Relaxed structures from a DFT study of these cases:
- an O vacancy with added H and F near the interface of SiO2 on Si(001) (model 2)
- an O vacancy near the interface of SiO2 on Si(001) (model 2)

They can include metastable forms and reference structures, such as a clean host or a free molecule. Learned potentials proposed many of the starting structures, and made any amorphous part.

A periodic cell (FH7O83Si167), relaxed in r2SCAN:
258
Lattice="12.1738 0 0 0 12.1738 0 0.0833 -0.0539 29.9199" pbc="T T T"
H 12.125 8.185 0.055
Si 9.069 6.956 0.202
Si 7.027 10.752 0.537
Si 4.108 5.25 0.666
O 7.852 7.938 0.66
Si 0.932 0.412 0.818
O 8.605 5.579 0.917
H 3.524 1.237 1.113
Si 10.059 3.014 1.085
O 3.857 6.801 1.055
Si 11.163 7.761 1.088
O 2.041 11.427 1.144
Si 4.91 1.764 1.217
Si 0.022 4.103 1.219
Si 10.906 11.648 1.258
Si 7.313 8.846 1.936
O 2.981 9.104 1.883
Si 6.142 0.056 2.211
Si 8.73 4.598 2.224
Si 1.128 2.34 2.297
Si 4.733 3.762 2.369
Si 3.535 7.654 2.411
Si 9.913 1.156 2.477
Si 12.05 6.074 2.462
Si 10.989 9.659 2.464
Si 2.509 10.568 2.455
Si 6.734 4.281 3.531
Si 5.583 8.006 3.503
Si 7.922 0.668 3.633
Si 9.026 9.195 3.619
Si 4.348 11.501 3.614
Si 2.951 3.011 3.678
Si 1.79 6.682 3.702
Si 10.266 5.467 3.816
Si 0.63 10.228 3.827
Si 11.637 1.82 3.871
Si 6.124 6.133 4.894
Si 3.67 1.169 4.973
Si 7.301 2.486 4.987
Si 2.385 4.844 5.048
Si 9.632 7.356 5.043
Si 4.932 9.719 5.015
Si 8.483 11.001 5.016
Si 0.037 12.114 5.124
Si 10.963 3.664 5.154
Si 1.215 8.435 5.167
Si 5.478 1.837 6.347
Si 4.284 5.486 6.305
Si 1.881 0.574 6.411
Si 9.103 3.044 6.423
Si 7.85 6.712 6.405
Si 11.493 7.895 6.432
Si 3.095 9.1 6.402
Si 6.696 10.367 6.405
Si 10.326 11.549 6.402
Si 0.608 4.28 6.481
Si 6.086 0.021 7.739
Si 4.872 3.667 7.714
Si 3.671 7.277 7.743
Si 9.73 1.204 7.759
Si 1.24 2.409 7.767
Si 8.491 4.881 7.766
Si 12.133 6.096 7.816
Si 7.273 8.54 7.77
Si 10.928 9.737 7.779
Si 2.467 10.93 7.765
Si 7.914 0.596 9.111
Si 11.575 1.792 9.116
Si 3.055 3.052 9.113
Si 6.677 4.255 9.125
Si 1.824 6.722 9.12
Si 5.456 7.921 9.129
Si 9.102 9.133 9.129
Si 0.61 10.343 9.112
Si 4.271 11.587 9.11
Si 10.311 5.468 9.155
Si 3.657 1.22 10.488
Si 7.285 2.399 10.47
Si 10.936 3.609 10.47
Si 2.428 4.884 10.462
Si 6.083 6.101 10.477
Si 9.715 7.324 10.489
Si 1.211 8.543 10.502
Si 4.843 9.768 10.469
Si 8.524 10.964 10.495
Si 12.189 12.149 10.505
Si 9.112 2.972 11.825
Si 0.589 4.264 11.801
Si 4.256 5.491 11.827
Si 7.898 6.729 11.845
Si 6.663 10.39 11.806
Si 1.85 0.586 11.87
Si 5.476 1.802 11.864
Si 11.532 7.946 11.853
Si 3.029 9.194 11.859
Si 10.366 11.531 11.879
Si 8.497 4.835 13.108
Si 12.098 6.082 13.146
Si 3.651 7.344 13.149
Si 9.723 1.161 13.237
Si 1.242 2.455 13.151
Si 4.899 3.662 13.181
Si 7.292 8.614 13.161
Si 10.975 9.735 13.314
Si 2.429 10.963 13.33
Si 6.029 12.134 13.253
Si 1.773 6.733 14.405
Si 11.607 1.844 14.501
Si 3.085 3.028 14.507
Si 6.734 4.274 14.537
Si 10.257 5.445 14.5
Si 5.489 7.964 14.5
Si 7.863 0.524 14.592
Si 9.061 9.2 14.61
Si 0.617 10.352 14.747
Si 4.269 11.5 14.742
Si 2.557 4.976 15.692
Si 7.411 2.446 15.847
Si 6.324 6.214 15.812
Si 9.327 7.172 15.784
Si 10.976 3.66 15.857
Si 12.153 0.136 16.014
Si 3.679 1.27 15.971
Si 1.171 8.361 15.99
Si 4.851 9.567 16.117
Si 8.473 10.979 16.136
O 7.831 6.701 16.423
H 10.832 9.565 16.85
Si 0.711 4.388 17.009
Si 11.173 8.109 16.994
Si 4.215 6.021 17.053
Si 5.589 1.983 17.2
Si 9.353 2.582 17.208
Si 10.103 0.242 17.251
Si 3.213 8.219 17.313
Si 1.83 0.786 17.357
Si 6.743 9.948 17.543
F 0.314 5.685 17.904
O 5.363 3.342 18.07
H 2.212 11.772 18.164
O 6.046 0.853 18.267
Si 1.523 2.843 18.526
O 11.178 7.835 18.613
O 9.1 3.337 18.667
Si 4.277 4.361 18.709
O 3.015 8.528 18.919
O 2.941 3.492 19.036
Si 6.033 11.603 19.019
O 9.934 10.095 19.206
Si 7.186 8.394 19.399
Si 10.498 11.597 19.405
O 6.195 7.089 19.483
O 8.726 7.872 19.619
Si 10.188 8.57 19.65
O 4.541 11.377 19.624
O 0.512 2.846 19.798
O 12.072 11.64 19.856
O 4.851 4.897 20.123
Si 8.907 3.183 20.27
O 7.084 11.673 20.257
Si 2.946 8.323 20.527
O 7.906 1.954 20.565
H 6.827 9.211 20.581
O 9.663 0.035 20.656
Si 5.354 6.332 20.665
O 2.329 0.004 20.802
Si 8.137 0.429 21.046
O 10.337 2.869 20.951
O 8.257 4.482 20.994
O 4.049 7.233 21.025
O 1.441 7.932 20.963
Si 3.67 11.268 20.977
O 10.962 8.63 21.053
Si 11.916 2.703 21.204
O 3.284 9.727 21.236
Si 0.754 12.057 21.181
O 0.156 1.255 21.791
O 11.75 6.332 21.801
Si 12.208 7.878 21.76
O 6.313 5.985 21.933
O 4.566 11.745 22.226
O 0.159 3.807 22.291
Si 7.346 4.783 22.315
O 0.666 10.916 22.296
H 7.955 0.275 22.491
O 6.588 3.414 22.764
Si 12.036 5.243 22.945
O 0.131 8.585 23.228
O 8.255 5.227 23.588
Si 12.231 10.17 23.578
O 1.172 5.756 23.717
Si 4.599 0.017 23.773
O 4.956 1.585 23.775
O 10.721 10.724 23.791
O 10.832 5.264 24.006
Si 6.12 2.638 24.108
O 3.143 11.908 24.42
Si 9.436 4.777 24.61
O 5.715 11.401 24.621
O 9.546 3.162 24.719
O 7.335 1.829 24.828
O 8.211 10.634 24.768
O 6.322 8.881 24.948
O 0.969 10.481 24.887
O 3.25 5.192 25.025
O 5.608 6.355 24.956
Si 9.733 11.084 25.023
O 5.52 3.743 25.112
O 9.677 0.526 25.227
Si 1.666 5.386 25.194
Si 6.73 10.392 25.345
Si 8.839 1.901 25.437
Si 4.758 5.094 25.511
Si 2.394 10.97 25.495
O 0.981 3.965 25.615
Si 6.056 7.602 25.88
O 3.326 9.702 25.878
O 9.221 5.448 26.073
O 1.294 6.611 26.194
O 10.309 10.17 26.226
O 2.922 2.445 26.573
O 7.396 7.243 26.709
O 0.458 1.544 26.816
Si 1.384 2.899 26.775
O 4.873 7.91 26.939
O 2.16 11.744 26.892
O 8.773 2.224 27.017
O 6.674 10.541 26.976
O 4.743 5.17 27.128
H 3.631 2.654 27.191
Si 8.293 6.024 27.269
Si 3.74 8.996 27.286
O 12.024 8.494 27.491
Si 1.101 7.425 27.584
Si 11.132 9.865 27.571
Si 0.908 0.221 27.673
O 7.319 4.817 27.766
O 2.433 8.293 27.926
O 12.011 11.2 27.853
O 5.444 2.923 28.083
O 1.14 3.683 28.152
Si 5.784 4.515 28.16
O 5.507 0.299 28.262
O 4.419 10.058 28.317
Si 5.835 10.871 28.353
O 9.289 0.148 28.49
Si 8.881 1.716 28.532
O 9.163 6.599 28.514
O 0.925 6.275 28.73
O 10.008 9.78 28.762
Si 5.869 1.676 29.042
O 1.273 0.741 29.167
O 7.464 1.814 29.298
Si 1.314 4.785 29.299
O 9.882 2.648 29.394
O 5.501 5.13 29.619
Si 9.395 11.09 29.581
O 2.888 4.718 29.744

A periodic cell (FH7O83Si167, charge +1, net moment 1 μB), relaxed in r2SCAN:
258
Lattice="12.1738 0 0 0 12.1738 0 0.0833 -0.0539 29.9199" pbc="T T T"
H 12.131 8.179 0.066
Si 9.07 6.945 0.204
Si 7.017 10.744 0.532
Si 4.111 5.246 0.671
O 7.855 7.925 0.675
Si 0.93 0.402 0.818
O 8.609 5.566 0.92
H 3.521 1.232 1.123
Si 10.059 3.002 1.085
O 3.866 6.797 1.071
Si 11.162 7.752 1.09
Si 4.909 1.757 1.218
Si 0.021 4.093 1.218
O 2.036 11.417 1.157
Si 10.902 11.639 1.261
Si 7.309 8.844 1.934
O 2.973 9.095 1.904
Si 6.14 0.047 2.21
Si 8.73 4.587 2.227
Si 1.128 2.331 2.297
Si 4.734 3.754 2.372
Si 3.536 7.646 2.422
Si 9.909 1.144 2.481
Si 12.049 6.063 2.462
Si 10.982 9.648 2.466
Si 2.504 10.561 2.465
Si 6.733 4.274 3.534
Si 5.585 8.001 3.518
Si 7.919 0.661 3.637
Si 9.019 9.189 3.629
Si 4.349 11.497 3.62
Si 2.951 3.002 3.678
Si 1.783 6.67 3.712
Si 10.265 5.458 3.82
Si 0.618 10.223 3.838
Si 11.636 1.815 3.871
Si 6.125 6.126 4.899
Si 3.67 1.163 4.978
Si 7.3 2.479 4.991
Si 9.629 7.348 5.043
Si 4.929 9.713 5.021
Si 8.478 10.995 5.023
Si 2.388 4.832 5.052
Si 0.03 12.107 5.132
Si 10.965 3.657 5.158
Si 1.212 8.425 5.17
Si 4.281 5.483 6.31
Si 1.879 0.574 6.414
Si 5.477 1.835 6.351
Si 9.1 3.041 6.425
Si 7.845 6.71 6.414
Si 11.484 7.893 6.44
Si 3.088 9.1 6.41
Si 6.692 10.368 6.415
Si 10.321 11.548 6.412
Si 0.606 4.277 6.485
Si 6.081 0.02 7.747
Si 4.873 3.664 7.717
Si 3.668 7.271 7.747
Si 9.726 1.204 7.766
Si 1.241 2.407 7.771
Si 8.494 4.879 7.767
Si 12.136 6.094 7.819
Si 7.27 8.537 7.777
Si 10.923 9.732 7.788
Si 2.46 10.926 7.772
Si 7.909 0.601 9.118
Si 11.572 1.797 9.118
Si 3.053 3.057 9.114
Si 6.673 4.258 9.125
Si 1.817 6.729 9.126
Si 5.447 7.927 9.134
Si 9.094 9.139 9.14
Si 0.606 10.349 9.121
Si 4.266 11.594 9.117
Si 10.304 5.475 9.158
Si 12.184 -0.019 10.512
Si 3.65 1.226 10.492
Si 7.28 2.406 10.473
Si 10.938 3.615 10.469
Si 2.428 4.887 10.462
Si 6.085 6.103 10.474
Si 9.715 7.325 10.496
Si 1.207 8.545 10.51
Si 4.838 9.769 10.477
Si 8.519 10.969 10.505
Si 9.105 2.985 11.824
Si 0.583 4.274 11.801
Si 4.253 5.5 11.821
Si 7.887 6.739 11.847
Si 6.658 10.402 11.816
Si 1.844 0.599 11.878
Si 5.466 1.815 11.867
Si 11.527 7.962 11.86
Si 3.023 9.206 11.865
Si 10.362 11.544 11.886
Si 8.494 4.845 13.107
Si 12.097 6.092 13.145
Si 3.657 7.347 13.144
Si 9.719 1.178 13.238
Si 1.238 2.47 13.156
Si 4.891 3.676 13.181
Si 7.29 8.618 13.171
Si 10.971 9.748 13.322
Si 2.424 10.971 13.335
Si 6.017 12.148 13.257
Si 1.781 6.731 14.394
Si 11.595 1.875 14.506
Si 3.074 3.054 14.518
Si 6.723 4.287 14.537
Si 10.249 5.46 14.497
Si 5.481 7.979 14.503
Si 7.849 0.552 14.59
Si 9.053 9.228 14.618
Si 0.614 10.374 14.757
Si 4.26 11.517 14.751
Si 2.54 4.991 15.717
Si 6.318 6.224 15.811
Si 9.317 7.184 15.783
Si 7.405 2.466 15.853
Si 10.968 3.687 15.868
Si 12.141 0.169 16.016
Si 3.665 1.29 15.971
Si 1.209 8.358 15.976
Si 4.852 9.583 16.123
Si 8.449 11.011 16.135
O 7.825 6.709 16.417
F 10.923 9.633 16.891
Si 0.664 4.478 17.043
Si 11.219 8.03 16.992
Si 4.217 6.03 17.057
Si 5.576 1.992 17.204
Si 9.345 2.597 17.222
Si 10.091 0.253 17.263
Si 3.23 8.225 17.322
Si 1.804 0.859 17.36
Si 6.742 9.956 17.551
H 0.276 5.683 17.838
O 5.346 3.344 18.078
H 2.185 11.864 18.192
O 6.036 0.849 18.253
Si 1.489 2.919 18.54
O 11.198 7.783 18.602
O 9.092 3.358 18.672
Si 4.277 4.377 18.719
O 3.011 8.525 18.922
O 2.921 3.54 19.037
Si 6.015 11.608 19.025
O 9.908 10.059 19.254
Si 7.212 8.382 19.392
Si 10.476 11.566 19.413
O 6.188 7.107 19.489
O 8.741 7.809 19.557
Si 10.192 8.526 19.644
O 4.519 11.383 19.617
O 0.508 2.86 19.827
O 12.052 11.612 19.851
O 4.859 4.908 20.127
Si 8.896 3.189 20.278
O 7.058 11.683 20.265
Si 2.945 8.323 20.535
O 9.641 0.033 20.648
O 7.892 1.959 20.554
H 6.919 9.212 20.582
Si 5.358 6.343 20.677
O 2.307 -0.004 20.797
Si 8.12 0.436 21.046
O 10.324 2.864 20.954
O 8.251 4.487 21.004
O 4.05 7.238 21.033
O 1.442 7.918 20.96
O 10.96 8.568 21.046
Si 3.654 11.272 20.977
Si 11.899 2.686 21.224
O 3.278 9.729 21.237
Si 0.734 12.034 21.176
O 0.127 1.227 21.785
O 11.776 6.291 21.797
Si 12.214 7.843 21.766
O 6.317 5.996 21.942
O 4.552 11.755 22.22
O 0.139 3.766 22.335
Si 7.343 4.787 22.327
O 0.654 10.887 22.286
H 7.944 0.289 22.492
O 6.578 3.42 22.771
Si 12.038 5.218 22.963
O 0.124 8.559 23.227
O 8.254 5.223 23.6
Si 12.225 10.147 23.575
O 1.179 5.734 23.724
Si 4.593 0.015 23.772
O 4.955 1.582 23.782
O 10.717 10.703 23.792
O 10.831 5.274 24.018
Si 6.119 2.634 24.114
O 3.138 11.901 24.421
Si 9.438 4.774 24.619
O 5.71 11.39 24.61
O 9.553 3.158 24.725
O 7.341 1.824 24.822
O 8.209 10.631 24.769
O 0.968 10.462 24.879
O 3.252 5.174 25.042
O 5.609 6.345 24.959
O 6.323 8.872 24.95
Si 9.732 11.075 25.023
O 5.524 3.732 25.13
O 9.682 0.519 25.224
Si 1.668 5.371 25.204
Si 6.726 10.386 25.338
Si 8.844 1.893 25.434
Si 4.762 5.086 25.52
Si 2.389 10.957 25.491
O 0.979 3.953 25.628
Si 6.055 7.594 25.882
O 3.324 9.692 25.877
O 9.222 5.441 26.083
O 1.293 6.599 26.198
O 10.304 10.165 26.231
O 2.915 2.411 26.582
O 7.392 7.235 26.718
O 0.45 1.534 26.827
Si 1.383 2.883 26.782
O 4.872 7.903 26.941
O 2.148 11.727 26.89
O 8.771 2.211 27.017
O 6.666 10.541 26.972
O 4.748 5.169 27.137
H 3.634 2.652 27.176
Si 8.292 6.018 27.273
Si 3.736 8.986 27.283
O 12.02 8.484 27.497
Si 1.098 7.417 27.584
Si 11.129 9.855 27.573
Si 0.903 0.208 27.674
O 7.325 4.811 27.783
O 2.43 8.284 27.928
O 12.005 11.189 27.867
O 5.444 2.921 28.091
O 1.153 3.669 28.162
Si 5.789 4.512 28.167
O 5.497 0.293 28.266
O 4.412 10.05 28.318
Si 5.824 10.866 28.344
O 9.288 0.137 28.496
Si 8.878 1.705 28.53
O 9.164 6.597 28.519
O 0.921 6.268 28.735
O 10.005 9.766 28.768
Si 5.867 1.67 29.041
O 1.275 0.726 29.171
O 7.462 1.801 29.302
Si 1.315 4.779 29.298
O 9.879 2.634 29.398
O 5.503 5.124 29.63
Si 9.391 11.077 29.579
O 2.884 4.72 29.762

A periodic cell (FH7O83Si167, charge +2), relaxed in r2SCAN:
258
Lattice="12.1738 0 0 0 12.1738 0 0.0833 -0.0539 29.9199" pbc="T T T"
H 12.141 8.172 0.071
Si 9.073 6.932 0.199
Si 7.015 10.734 0.525
Si 4.117 5.24 0.668
O 7.86 7.906 0.689
Si 0.933 0.393 0.815
O 8.621 5.548 0.914
H 3.522 1.225 1.131
Si 10.066 2.99 1.083
O 3.879 6.79 1.079
Si 11.164 7.74 1.086
Si 4.911 1.748 1.213
Si 0.028 4.081 1.212
O 2.036 11.407 1.163
Si 10.903 11.629 1.261
Si 7.311 8.838 1.93
O 2.972 9.083 1.917
Si 6.143 0.036 2.206
Si 8.736 4.575 2.224
Si 1.133 2.321 2.295
Si 4.739 3.745 2.369
Si 3.541 7.637 2.425
Si 9.911 1.13 2.484
Si 12.053 6.051 2.458
Si 10.98 9.634 2.464
Si 2.505 10.553 2.469
Si 6.736 4.265 3.532
Si 5.59 7.993 3.528
Si 7.92 0.652 3.638
Si 9.017 9.181 3.635
Si 4.355 11.491 3.622
Si 2.956 2.994 3.675
Si 1.78 6.655 3.715
Si 10.27 5.449 3.82
Si 0.612 10.215 3.841
Si 11.639 1.81 3.869
Si 6.13 6.116 4.901
Si 3.674 1.155 4.98
Si 7.303 2.471 4.991
Si 9.63 7.336 5.041
Si 4.929 9.704 5.024
Si 8.478 10.986 5.027
Si 2.394 4.819 5.053
Si 0.028 12.098 5.134
Si 10.971 3.649 5.16
Si 1.213 8.413 5.168
Si 4.281 5.479 6.312
Si 1.88 0.574 6.412
Si 5.48 1.833 6.352
Si 9.1 3.038 6.424
Si 7.843 6.707 6.418
Si 11.479 7.889 6.442
Si 3.083 9.097 6.412
Si 6.691 10.366 6.421
Si 10.32 11.545 6.418
Si 0.607 4.275 6.487
Si 4.877 3.66 7.717
Si 3.667 7.264 7.749
Si 6.08 0.016 7.752
Si 9.727 1.201 7.769
Si 1.245 2.403 7.773
Si 8.498 4.875 7.767
Si 12.14 6.09 7.819
Si 7.268 8.532 7.78
Si 10.922 9.725 7.792
Si 2.456 10.92 7.774
Si 7.908 0.604 9.12
Si 11.571 1.801 9.118
Si 3.053 3.06 9.114
Si 6.67 4.261 9.125
Si 1.812 6.733 9.128
Si 5.439 7.93 9.136
Si 9.089 9.141 9.145
Si 0.604 10.352 9.123
Si 4.262 11.599 9.118
Si 10.301 5.479 9.159
Si 12.183 -0.017 10.512
Si 3.65 1.228 10.493
Si 7.282 2.409 10.472
Si 10.941 3.619 10.468
Si 2.429 4.888 10.461
Si 6.084 6.104 10.473
Si 9.714 7.324 10.501
Si 1.204 8.545 10.515
Si 4.833 9.767 10.482
Si 8.517 10.969 10.509
Si 9.101 2.995 11.823
Si 0.579 4.284 11.801
Si 4.246 5.509 11.82
Si 7.878 6.747 11.849
Si 6.654 10.411 11.817
Si 1.841 0.607 11.877
Si 5.465 1.824 11.867
Si 11.522 7.972 11.863
Si 3.017 9.215 11.87
Si 10.362 11.552 11.885
Si 8.492 4.851 13.108
Si 12.096 6.099 13.146
Si 3.654 7.351 13.149
Si 9.721 1.187 13.235
Si 1.239 2.477 13.154
Si 4.891 3.685 13.178
Si 7.288 8.623 13.175
Si 6.016 -0.018 13.256
Si 10.969 9.757 13.325
Si 2.421 10.98 13.337
Si 1.774 6.743 14.397
Si 11.593 1.888 14.507
Si 3.069 3.067 14.518
Si 6.713 4.3 14.54
Si 10.245 5.473 14.496
Si 5.473 7.995 14.504
Si 7.85 0.564 14.59
Si 9.051 9.244 14.619
Si 0.613 10.387 14.759
Si 4.259 11.529 14.751
Si 2.542 5.003 15.718
Si 7.409 2.478 15.849
Si 6.315 6.236 15.813
Si 9.314 7.196 15.784
Si 10.971 3.701 15.866
Si 12.14 0.18 16.017
Si 3.664 1.301 15.966
Si 1.206 8.371 15.979
Si 4.851 9.597 16.127
Si 8.448 11.022 16.14
O 7.821 6.721 16.41
F 10.92 9.645 16.884
Si 0.665 4.488 17.045
Si 11.218 8.043 16.994
Si 4.214 6.044 17.06
Si 5.577 2.002 17.204
Si 9.345 2.609 17.225
Si 10.092 0.263 17.269
Si 3.229 8.238 17.326
Si 1.807 0.867 17.36
Si 6.741 9.965 17.555
H 0.277 5.695 17.835
O 5.351 3.361 18.065
O 6.033 0.859 18.247
H 2.195 11.867 18.183
Si 1.492 2.927 18.542
O 11.196 7.79 18.599
O 9.09 3.375 18.668
Si 4.281 4.386 18.721
O 3.012 8.532 18.923
O 2.927 3.544 19.03
Si 6.012 11.618 19.027
O 9.905 10.062 19.249
Si 7.212 8.385 19.396
Si 10.475 11.567 19.421
O 6.183 7.116 19.492
O 8.741 7.81 19.55
Si 10.19 8.53 19.646
O 4.517 11.39 19.613
O 0.508 2.866 19.821
O 12.052 11.612 19.849
O 4.865 4.915 20.125
Si 8.896 3.199 20.277
O 7.057 11.692 20.262
O 7.894 1.964 20.539
Si 2.943 8.328 20.538
H 6.925 9.223 20.581
O 9.639 0.035 20.651
Si 5.358 6.349 20.684
O 2.305 -0.001 20.791
O 10.326 2.871 20.944
Si 8.119 0.446 21.046
O 8.249 4.492 21.005
O 4.046 7.239 21.033
O 1.438 7.925 20.953
O 10.958 8.572 21.045
Si 3.653 11.278 20.977
Si 11.899 2.691 21.222
O 3.28 9.734 21.236
Si 0.734 12.036 21.177
O 0.124 1.23 21.777
O 11.778 6.294 21.794
Si 12.213 7.846 21.765
O 6.318 6.001 21.945
O 4.552 11.762 22.218
O 0.143 3.77 22.329
Si 7.341 4.788 22.331
O 0.653 10.892 22.287
H 7.939 0.305 22.492
O 6.574 3.421 22.768
Si 12.039 5.22 22.96
O 0.126 8.562 23.225
O 8.252 5.22 23.604
Si 12.225 10.149 23.575
O 1.18 5.733 23.724
Si 4.593 0.016 23.772
O 4.954 1.583 23.784
O 10.716 10.702 23.793
O 10.83 5.271 24.012
Si 6.119 2.634 24.113
O 3.138 11.896 24.419
Si 9.44 4.771 24.619
O 5.711 11.39 24.607
O 9.557 3.157 24.732
O 7.343 1.824 24.817
O 8.208 10.625 24.767
O 6.318 8.869 24.947
O 0.967 10.46 24.881
O 3.248 5.163 25.047
O 5.602 6.343 24.958
Si 9.731 11.072 25.023
O 5.528 3.731 25.133
O 9.68 0.515 25.228
Si 1.665 5.365 25.203
Si 6.724 10.383 25.332
Si 8.844 1.89 25.433
Si 4.76 5.082 25.52
Si 2.39 10.954 25.489
O 0.971 3.949 25.628
Si 6.052 7.591 25.879
O 3.323 9.688 25.878
O 9.228 5.441 26.082
O 1.29 6.592 26.199
O 10.303 10.163 26.233
O 2.911 2.398 26.569
O 7.391 7.232 26.714
O 0.444 1.529 26.832
Si 1.381 2.875 26.774
O 4.873 7.9 26.944
O 2.148 11.723 26.89
O 8.764 2.203 27.02
O 6.664 10.537 26.969
O 4.75 5.165 27.139
H 3.632 2.642 27.158
Si 8.293 6.016 27.267
Si 3.734 8.979 27.282
O 12.02 8.476 27.501
Si 1.099 7.41 27.582
Si 11.131 9.848 27.57
Si 0.902 0.201 27.672
O 7.331 4.808 27.783
O 2.43 8.276 27.93
O 12.005 11.181 27.875
O 5.451 2.916 28.09
O 1.167 3.659 28.161
Si 5.794 4.508 28.163
O 5.494 0.287 28.267
O 4.409 10.044 28.321
Si 5.818 10.86 28.334
O 9.292 0.127 28.499
Si 8.878 1.695 28.528
O 9.163 6.596 28.517
O 0.92 6.262 28.737
O 10.008 9.754 28.771
Si 5.871 1.664 29.036
O 1.275 0.717 29.172
O 7.465 1.784 29.309
Si 1.321 4.774 29.291
O 9.881 2.621 29.402
O 5.509 5.115 29.63
Si 9.393 11.065 29.573
O 2.884 4.718 29.772
